Computed values

Formula & Symmetry & Case & Functional & Remark & Result \\
\hline
Ni3Si & Pm-3m & Cu migration by the interstitial mechanism & RPBE on r2SCAN geometries & not checked against measurements & barrier to migration parallel to the (100) plane 0.36 eV; migration barrier in all three dimensions 1.17 eV; solution energy at the highest saddle point, relative to bulk Cu 3.88 eV; relative energy of the true interstitial configuration, referenced to the most stable configuration with the atom on a host site 0.25 eV; Em for the direct interstitial mechanism, solute never residing on a host site 0.98 eV \\
decomposition of Co(CO)3(NO)* to Co(CO)2(NO)* + CO* on Cl-covered Co/Si-terminated CoSi(100) at 6.8 Cl/nm² & - & 1.17 nm² cell & harmonic transition-state theory on optB88-vdW//rev-vdW-DF2 & the same calculation in rev-vdW-DF2 missed its lab check on clean surfaces' barriers; the surface itself rearranges; a bond is so stretched that an adsorbate may be little more than its pieces; the layer rearranges into a higher form than its reference, and a lower one may exist; may be too fast, as any rise to the separated fragments isn't counted & decadic logarithm of the forward rate coefficient in s⁻¹ at 200 °C 2.2; decadic logarithm of the forward rate coefficient in s⁻¹ at 300 °C 4.3; decadic logarithm of the forward rate coefficient in s⁻¹ at 400 °C 5.8 \\
ordered Ga0.5Al0.5Sb & P-4m2 & Br-for-Sb substitution, an ordered alloy, with the pure elements as reservoirs & HSE & not checked against measurements & energy of defect formation with the Fermi level at the gap centre 0.94 eV; favoured charge state with the Fermi energy at the middle of the band gap 2 e; defect formation energy at the valence band maximum (q = +2) -0.15 eV; defect formation energy at the valence band maximum (q = +1) 0.68 eV; defect formation energy at the valence band maximum (q = 0) 1.51 eV \\
hexagonal La2O3 & P-3m1 & C on La's site, net spin 2 μB at charge -3 and 1 μB at charge -4 & DD-r2SCAN & the same atoms are lower as another defect; the host also self-traps holes; such values missed their lab check & free-to-bound emission linewidth at 0 K (hole capture in charge state -4) 0.46 eV \\
Si0.25Ge0.75(001)-2×1 (clean) & - & band of the Si-H stretch of SiH2 bonded to C and Si (2 modes per cell) at the reacting site after the step SiH3CH3(g) → SiH2CH3* + H* (at the two atoms of one dimer (bare Si and bare Si)), 2.5 nm² cell & GGA-PBEsol & the product may have lower forms & average length of the bonds undergoing the stretching vibration 1.503 Å \\
amorphous InGaZnO_x (In/Ga/Zn molar ratio 4/1/1) & - & O atom (bonded to 4 In; 3.35 Å from the defect) at an O vacancy holding one H (charge +1; as H on metal; the missing O was bonded to 3 In; nearest metals In at 2.1 Å, In at 2.2 Å, In at 2.2 Å, In at 3.0 Å and In at 3.5 Å) & r²SCAN & not checked against measurements; a learned potential made the glass; without the cell's charged background, about 0.2 eV higher per unit of positive charge; with the core hole its sign may differ & initial-state O 1s core-level binding energy shift relative to the O average in the defect-free film -0.04 eV; initial-state ΔBE(O 1s) vs. the same atom without the defect 0.09 eV \\
an interstitial O2 molecule in amorphous InGaZnO4 of low density (5.53 g/cm³) & - & mean over sites beside voids & DD-PBE0 & a learned potential made the glass; not checked against measurements; it may sooner change its charge at most sites; a lower hop is often missed; one hop doesn't show how mobile it is & minimum activation energy for a single O2 diffusion jump in the 0 charge state 1.62 eV \\
α-cristobalite SiO2(101) slab with 4.9 single Si–OH groups per square nanometer of surface & - & reaction Si-O-H* + Sn(NMe2)4 → Si-O-Sn(NMe2)3* + HNMe2 (next cycle's ligand exchange; following O-H* + SiCl4 → O-SiCl3* + HCl and then O-SiCl3* + H2O → O-SiCl2(OH)* + HCl and then O-SiCl2(OH)* + H2O → O-SiCl(OH)2* + HCl and then O-SiCl(OH)2* + H2O → O-Si(OH)3* + HCl; the grafted Si is bonded to one O of the surface), 1.63 nm² cell & HSE06-D3(BJ)//r2SCAN+rVV10 & r2SCAN+rVV10 missed its lab check on barriers & E(TS) − E(adsorbed reactants) 0.43 eV; energy of the transition state with respect to the infinitely separated reactants -1.06 eV; activation barrier for the reverse reaction, starting from the adsorbed products 0.83 eV; overall activation energy (maximum energy increase from any state to any later state, including desorption) 0.65 eV \\
the reaction 2 Al(C2H5)3(g) + 1/3 Ru3(CO)12(g) → RuAl2(s) + 6 C2H4(g) + 4 CO(g) + 3 H2(g) & - & - & RPBE//rev-vdW-DF2 & this method missed its lab check, putting depositions too far uphill & ΔE_elec of reaction 5.32 eV; reaction free energy at 200 °C with each gas at 1 bar -2.49 eV; reaction free energy at 300 °C with each gas at 1 bar -3.89 eV; reaction free energy at 400 °C with each gas at 1 bar -5.27 eV \\
near-interfacial H_i defect in an a-Al2O3/a-SiO2 stack & - & 4.7 Å into the amorphous SiO2 from interface 1, bonded to 1 O at charge +1, bonded to 1 Si at charge -1 & HSE & one site in one model; the H stays a proton, with its electrons on the stack's own atoms & net magnetic moment (spin only) in charge state 0 1 Bohr magnetons; closest-neighbor bond length of the H atom, to O, charge state 0 0.961 Å; IAO partial charge on H (charge state 0) 0.41 e; Hirshfeld spin on the main spin-bearing atom, Si, q = 0 0.69 Bohr magnetons \\
SiI3N(CH3)2 adsorbate on the Si termination of HfSi(210) (axis convention b < c < a) & - & - & detailed balance with unit sticking on optB88-vdW//rev-vdW-DF2 & the same calculation in rev-vdW-DF2 missed its lab check on binding energies; an adsorbate has partly split; some starts fell apart, so it may be short-lived & log10(k_des/s⁻¹) at 200 °C -9.2; log10(k_des/s⁻¹) at 300 °C -4.6; log10(k_des/s⁻¹) at 400 °C -1.4 \\
4H-SiC & P63mc & O on C's site next to Ti on Si's site, in its lowest form at each charge & DD-r2SCAN & not checked against measurements & lowest principal elastic dipole moment at charge +1 and EF = Ev (positive sign: defect expands the lattice) -4.2 eV; elastic dipole tensor, middle principal component, q = +1, EF at VBM, positive if the defect expands the lattice 8.3 eV; highest principal component of the elastic dipole tensor, P_max (charge state +1, Fermi level at the valence band maximum, positive for expansion of the host) 13.0 eV \\
ordered Mg0.5Zn0.5Se & P-4m2 & Si in an interstitial position, an ordered alloy & G₀W₀@r2SCAN + r2SCAN+rVV10 relaxation energies & a lower state may be missing; the guest may have taken a host atom's site; an unsure finite-size correction; the host's gap may be too narrow; not converged with the cell's size; not checked against measurements & (4+/2+) charge transition level above the VBM 0.98 eV \\
β-Si3N4(0001) (OH: 6.0 nm⁻², NH: 6.0 nm⁻²) & - & band of the antisymmetric Si-N stretch of NH bonded to two Si (mixed with the bend of OH bonded to Si; one mode per cell) at the reacting site after the step O-H* + HfCl4 → O-HfCl3* + HCl, 1.5 nm² cell & GGA-PBEsol & not checked against measurements; the product may have lower forms; rough, from few k-points & IIR per cell (in-plane, x + y) 330 km/mol \\
ordered Hf0.5Zr0.5O2 & Pc & N-for-O substitution paired with a Si-for-Hf substitution, polar orthorhombic phase, Hf and Zr in alternate (001) planes, charge +2, spin 1/2, on the O site with 2 Hf and 2 Zr at a mean 2.19 Å, about C1 symmetry, nucleus: O with 1 Hf at 2.05 Å and 2 Zr at 2.05 to 2.13 Å, 2.87 Å from the atom with the most spin & HSE & - & principal component of A(¹⁷O) with the smallest absolute value -1.95 MHz; intermediate-magnitude principal value of the ¹⁷O hyperfine tensor -1.98 MHz; ¹⁷O principal hyperfine coupling constant (largest in magnitude) -5.72 MHz; core-polarization contribution to the ¹⁷O isotropic hyperfine coupling constant 0.75 MHz \\
aluminum nitride & - & Ga-for-Al substitution paired with the Al vacancy, charge 0, spin 3/2, about Cs symmetry, nucleus: Al with 4 N at 1.86 to 1.89 Å, 3.76 Å from the atom with the most spin, mean of 2 alike & PBEsol on HSE06 geometries & - & ²⁷Al quadrupolar coupling constant -2.79 MHz; atomic spin population (Voronoi partitioning) 0.003 electrons \\
β-ZrF4(100) & - & reaction Zr* + 4 F* + 2 PEt3(g) → Zr vacancy + ZrF4(PEt3)2(g) at a top Zr atom (originally bonded to 6 F), 1.54 nm² cell & HSE06-D3(BJ)//r2SCAN+rVV10 & not checked against measurements & overall reaction energy, normalised to the number of atoms removed 1.26 eV \\
amorphous In-Zn-O with In:Zn = 1:2 & - & O atom (neighbours Zn at 1.89 Å (which has 3 O), Zn at 1.96 Å (4 O), Zn at 2.00 Å (4 O), Zn at 2.05 Å (4 O); 3.11 Å from the defect) at an O vacancy (charge 0; the missing O was bonded to 2 In and 2 Zn; nearest metals In at 1.5 Å, Zn at 1.9 Å, Zn at 2.4 Å, In at 2.5 Å and Zn at 2.9 Å), 1 eV broadening, energy scale calibrated to ZnO's measured peak & r2SCAN with a full core hole & such values missed their lab check; a learned potential made the glass; includes a lasting rearrangement of the glass & onset energy of the oxygen K-edge NEXAFS spectrum at the 0.25 Mb level 532.11 eV; centroid energy of the O K-edge absorption spectrum between 528 and 548 eV 538.73 eV; oxygen K-edge absorption peak energy (1st of 4 peaks) 534.5 eV; E_peak (O K-edge XAS, 2nd of 4 peaks) 537.0 eV; energy of the 3rd of 4 absorption maxima at the oxygen K edge 542.5 eV; O K-edge NEXAFS peak position (4th of 4) 547.1 eV \\
missing O atom with H added, near the boundary of amorphous Al2O3 on amorphous InGaZnO4 & - & 1.2 Å into the amorphous Al2O3 from interface 1 & r²SCAN & one site in one model; the defect moves or rebonds away from this site; a lower structure may be missing; the passivant doesn't stay bonded at the defect; includes a wider rearrangement of the stack; its depth differs with its charge; not checked against measurements & H binding energy at fixed charge state q = +2 (free-atom reference, positive = bound) 1.23 eV \\
NiAl & Pm-3m & dissolved Os, rich limits set by the pure elements or spontaneous vacancies, ignoring other compounds & RPBE on r2SCAN geometries & the same calculation in r2SCAN missed its lab check & Ni-rich equilibrium activation enthalpy of diffusion via V_Ni, with its most stable site as the zero of energy 4.52 eV; Q (V_Ni mechanism, equilibrium, Al-rich, from the most stable site) 3.48 eV \\
SiO2 on 4H-SiC(1-100) & - & Si atom (bonded to 3 O at 1.63 to 1.64 Å; 1.5 Å from the defect's centre; 4.1 Å into the amorphous SiO2 from the interface) at an O vacancy (charge 0; 4.6 Å into the amorphous SiO2 from the interface) in a stack & PBEsol ΔSCF on HSE06 geometries & atoms' shifts narrowly missed their lab check; one small model of the interface; the frozen core made Si's shifts 12% too large in test molecules; includes this model's interface dipole & shift in the silicon 2p core-electron binding energy from its mean inside the pristine 4H-SiC 1.79 eV; Si 2p ΔBE (initial-state part, ref. mean BE inside 4H-SiC without the defect) 1.14 eV; core-hole relaxation contribution to the Si 2p chemical shift vs. the defect-free 4H-SiC interior average 0.65 eV \\
OH-terminated m-HfO2(001) (7.6 bridging OH nm⁻²) & - & N atom (bonded to 2 C, and to Hf of the surface) of intact adsorbed pyridine, coverage 0.95 per nm² & r2SCAN on r2SCAN+rVV10 geometries & - & Bader charge on N in the ground state -1.35 e; Bader charge on N in the core-hole state, including the charge of the hole -1.21 e; core-hole-induced increase in the adsorbate's Bader electron count (overestimates CT) 0.15 \\
(111)-oriented silicon in which every top surface atom carries one H atom & - & etch step (*Si)3Si(CH3) + HCl(g) → (*Si)2SiCl(CH3) + *SiH (HCl breaking the Si-Si back bond), 1.15 nm² cell & HSE06-D3(BJ)//r2SCAN+rVV10 with a ωB97M-V cluster correction & not checked against measurements & adsorption energy E_ads before reaction (negative = exothermic) -0.15 eV; energy of the product state with respect to the non-interacting reactants 0.13 eV \\
reaction MoCp2Cl2* → Mo(cyclo[CCHCHCHCH])CpCl2* + H* on Mo(110) precovered with 3.4 C2H5 per nm² & - & 1.75 nm² cell & RPBE//rev-vdW-DF2 & an adsorbed state may be short-lived; it may split as it lands; further bonds break past the saddle & activation barrier relative to the adsorbed reactant 0.45 eV \\
the second transition state in the aqueous cleavage of the Si-O bond of Si(OH)3-OH by F⁻ & - & 6 further explicit waters, etchant at 1 mol/L, associative path; at this point: Si-O breaks and 2 H transfers & B3LYP-D4/C-PCM & - & r(Si–O_leaving) 2.118 Å; imaginary frequency magnitude 172 cm^-1 \\
dissociation of CHF2CF2CHF2 into CHF2CF2CHF and F in the gas phase & - & parent molecule: 1,1,2,2,3,3-hexafluoropropane & CCSD(T)//ωB97X-D3(BJ) & not checked against measurements & ΔE_diss(0 K) 5.02 eV \\
clean GaN(10-10) surface & - & W atom (in F5W; bonded to 5 F, and to N of the surface) of the adsorbed product of the step WF6 → WF5* + F*, coverage 1.01 per nm² & r2SCAN+rVV10 & the product may have lower forms & shortest W–F bond length 1.82 Å; length of the longest tungsten–fluorine bond 2.00 Å; W–N(surf) bond length 1.91 Å; z coordinate relative to the highest non-hydrogen atom of the slab without adsorbate 2.1 Å \\
SiH3CH3* → SiH2CH3* + H* over RuSi(110) in the CsCl structure type, Ru/Si-terminated, carrying 3.1 PF3/nm² & - & 0.97 nm² cell & rev-vdW-DF2 & not checked against measurements; it may split as it lands & ΔE_rxn (species adsorbed separately) -0.15 eV \\
HfSiO4 glass & - & reaction Hf-O + CH3OH → Hf-OCH3 + H-O of one molecule with one Hf-O bond, at one 2 Å bond picked for a low transition state, with the attacked Hf bonded to 6 O, and the leaving O to 1 Si and 1 Hf at an angle of 164° to the bond & r2SCAN+rVV10 & a learned potential made the glass; other bonds change too & zero-point correction ΔE_ZPE for the intact molecule adjacent to the bond before reaction (vs. isolated molecule and pristine glass) 0.14 eV; ZPE of the transition state minus that of the free gas and the empty glass 0.01 eV; zero-point energy correction to the reaction energy (relative to the free gas and the empty glass) 0.09 eV \\
pristine (111) facet of Al & - & ordered monolayer of the thiol C6H5F9S (R-SH → RS* + ½ H2, R = 1H,1H,2H,2H-perfluorohexyl), 2.9 molecules per nm², 1 per cell & rev-vdW-DF2 & this kind of calculation missed its lab check; such tilts were far too large & chain tilt angle from the surface normal 54 ° \\
amorphous In-Zn-O with In:Zn = 5:1 & - & O atom (bonded to 4 In; 1.98 Å from the defect) at an O vacancy holding one H (charge -1; as H on metal; the missing O was bonded to 3 In; nearest metals In at 1.7 Å, In at 2.0 Å, In at 2.3 Å, In at 2.9 Å and Zn at 3.4 Å) & HSE06 on r2SCAN geometries & such values missed their lab check; a learned potential made the glass; the structure isn't a minimum in HSE06; it may ionize in a larger cell; metals trap two of the electrons, and in HSE06 such forms are almost never as stable as charge +1 & NQCC C_Q for ¹⁷O -2.03 MHz \\
reaction SiH3N(CH3)2* → N(CH3)2* + SiH3* on Si-terminated PtSi(011) (axes b < a < c) precovered with 6.3 Cl per nm² & - & 1.58 nm² cell & harmonic transition-state theory on rev-vdW-DF2 & this method missed its lab check on clean surfaces' barriers; the surface itself rearranges; may be too fast, as any rise to the separated fragments isn't counted & decadic logarithm of the forward rate coefficient in s⁻¹ at 200 °C -2.4; decadic logarithm of the forward rate coefficient in s⁻¹ at 300 °C -0.2; decadic logarithm of the forward rate coefficient in s⁻¹ at 400 °C 1.3; base-10 logarithm of the reaction probability per incident gas molecule at 300 °C, if not blocked by the layer -14.0 \\